Zr8Ga2BC (space group P422) | GGA-PBEsol | spectral reflectance at 589 nm: 54.99 % | RI at 589 nm: 2.562 | k at 589 nm: 3.175 | RI at 193 nm: 1.846 | k at 193 nm: 2.574
ZrTiPd2Si4 (space group Pm), Ge substituting for Si (site 4 of 4), 12.5% Ge | GGA-PBEsol | DOS within ~0.4 eV of E$_F$: 0.445 states/eV per atom
monoclinic Cd$_3$HgMg$_4$S$_2$Se$_6$ (space group Cm) | HSE06 hybrid DFT | density ρ: 4.542 g/cm3 | average nearest-neighbor distance: 2.559 angstrom | lattice parameter a: 28.44 angstrom | unit-cell parameter b: 4.246 angstrom | unit cell dimension c: 7.352 angstrom | lattice parameter β (conventional cell): 105.0 degrees
(110) orthorhombic Au$_2$Al surface (space group Cmc2$_1$), 9.6 Å film | GGA-PBEsol | work function Φ: 4.69 eV
RhNbO4 (space group P2/c), (001) surface, 10.2 Å film | r²SCAN+D3(BJ) | theoretical smallest direct gap: 0.990 eV
(100) tetragonal RhNi$_3$ surface (space group I4/mmm), 3.5 Å film | vdW-DF2 | DOS within ~0.2 eV of E$_F$: 1.816 states/eV per atom | spin polarization around the Fermi energy: -46.89 % | largest atomic spin magnetic moment: 0.870 μB
tetragonal AgIn$_2$Ga$_9$ (space group P4/mmm), neutral Ga monovacancy (V$_{Ga}$) (site 2 of 4), 24-atom cell, from the pure elements | r2SCAN meta-GGA | defect formation energy: -0.19 eV
tetragonal CrNi$_5$Zn$_4$ (space group P4/mmm) | HSE06 hybrid DFT (remark: doubtful: it includes the strain energy of another functional's geometry) | E$_{form}$: -0.01 eV atom⁻¹
V3C (space group Pmmn), (100) surface, 8.3 Å film | GGA-PBEsol | magnetic moment: 0.21 μB/atom
monoclinic Mn$_4$Co$_4$Si$_3$Ge (space group Pm) | PET-OMat-S (machine-learned potential) | volume per atom: 12.2 Å³/atom
monoclinic InGaAlP$_3$ (space group Pm), neutral In monovacancy (V$_{In}$) (site 1 of 2), 24-atom cell | LDA (VWN) | theoretical largest spacing between adjacent energy levels near the Fermi level: 1.009 eV | theoretical gap between the highest occupied and lowest unoccupied levels: 0.000 eV
NiSiSe, film, in (100) orientation,, about 8 Å thick | HISS+SOC | ionization potential (IP): 5.05 eV
triclinic SrAg$_9$Zn$_3$ (space group P-1), neutral Ag monovacancy (V$_{Ag}$) (12-fold site), 26-atom cell | HSEsol | DOS within ~0.4 eV of E$_F$: 0.301 states/eV per atom
monoclinic Sc$_2$VFeO$_6$ (space group P2$_1$/c) | GGA-PBEsol (remark: doubtful) | E$_{form}$: -2.71 eV atom⁻¹
SrNi$_2$In$_2$, film, in (001) orientation,, about 10 Å thick (on the ordered crystal's own axes), with Sn for the outermost In | GGA-PBEsol | work function Φ: 4.44 eV
(100) tetragonal HfRu$_2$Si$_2$ surface (space group I4/mmm), 4.0 Å film | r2SCAN meta-GGA | DOS within ~0.2 eV of E$_F$: 0.898 states/eV per atom
rhombohedral Ba$_3$SrO$_3$ (space group R3m) | GGA-PBEsol (remark: doubtful: the gap is so narrow that the bands may be inverted) | electron effective mass m*: 0.28 m_e
tetragonal Ti$_3$Sb (space group I4/mcm) | HSE06 hybrid DFT | theoretical band gap: 0.00 eV [measured: Ti3Sb (phase not stated): band gap = 0 eV (a metal, no gap)]
BeTe (space group F-43m), Rh substituting for Be, 1 in 27 | TASK | total spin moment m$_s$ of the cell: 2.992 μB | largest atomic spin magnetic moment: 1.539 μB
epsilon-InSe (space group P-6m2), Rh replacing Se (Rh$_{Se}$) (site 1 of 2), 1 in 16 | r²SCAN+rVV10 (remark: doubtful: the moment doesn't fit the electron count, so bands are partly filled on this k-mesh) | total spin moment m$_s$ of the cell: 0.556 μB | largest atomic spin magnetic moment: 0.044 μB
La2MoO6 (space group I41/acd), Co substituting for Mo, 1 in 4 | r²SCAN+rVV10 | total spin moment m$_s$ of the cell: 3 μB | largest atomic spin magnetic moment: 1.723 μB
monoclinic KCl$_2$ (space group C2/m) | HSE06 hybrid DFT | E$_{form}$: -1.38 eV atom⁻¹
(100) orthorhombic Pb$_2$CdS$_3$ surface (space group Imm2), 10.6 Å film | HSE06 hybrid DFT | EA: 3.98 eV
orthorhombic SrHfO$_3$ (space group Cmcm), Ca replacing Sr (Ca$_{Sr}$) (4-fold site), 1 in 8 | HSE06 hybrid DFT | theoretical largest spacing between adjacent energy levels near the Fermi level: 5.629 eV | theoretical gap between the highest occupied and lowest unoccupied levels: 5.629 eV [measured: undoped SrHfO3 (cubic perovskite, Pm-3m): band gap = 6.1 eV]
tetragonal AgBSe$_2$ (space group I-42d) | MS1 | volume per atom: 19.1 Å³/atom
Hf3ZrRu4 (space group Pmmm), neutral Zr-on-Ru antisite (next to 4 Hf and 4 Zr), 32-atom cell, from the pure elements | HSE06 hybrid DFT (remark: doubtful: it includes the strain energy of another functional's geometry) | defect formation energy: 3.97 eV
Cr2CoB2 (space group P4/mbm), neutral Co vacancy, 40-atom cell, from the pure elements | MACE-MPA-0 (machine-learned potential) | defect formation energy: 2.10 eV
monoclinic CuCrO$_4$ (space group C2/c), neutral O monovacancy (V$_{O}$) (site 2 of 2), 36-atom cell | GGA-PBEsol | average outward displacement of the defect's nearest neighbors: -0.196 angstrom | max. displacement of host atoms: 1.504 angstrom
triclinic Cd$_2$SiGeP$_2$As$_2$ (space group P1) | HSE06 hybrid DFT | density ρ: 4.811 g/cm3 | average nearest-neighbor distance: 2.371 angstrom | mean Si–neighbor distance (4 nearest neighbors): 2.308 angstrom | mean Ge–neighbor distance (4 nearest neighbors): 2.388 angstrom
cubic Ta$_3$Sn (space group Pm-3n) | r²SCAN-L | E$_{form}$: -0.02 eV atom⁻¹
monoclinic Ti$_4$Co$_3$IrRh$_4$ (space group P2/c) | GGA-PBEsol | E$_{form}$: -0.55 eV atom⁻¹
Hg3Zn2Te5 (space group C2) | SevenNet-l3i5 (machine-learned potential) | Voigt–Reuss–Hill shear modulus: 14.60 GPa | Hill-averaged Young's modulus: 38.78 GPa | ν$_{VRH}$: 0.328 | longitudinal acoustic velocity (polycrystalline average): 2.911 km s⁻¹ | aggregate shear-wave velocity V$_S$: 1.471 km s⁻¹ | θ$_D$^el: 151.9 K